Simulation summary

| crystal | case | functional | remark | vacancy-mechanism activation energy referenced to Mo self-diffusion, ΔEm − Eb with Eb positive for attraction [eV] |
|---|---|---|---|---|
| In substituted at the Mo position in non-crystalline MoN | mean over sites | RPBE on r²SCAN geometries | not checked against measurements; a learned potential made the glass; some hops end in hardly any well; only 2 sites gave a value; sites were chosen for an easy hop of the host's atom | -2.21 |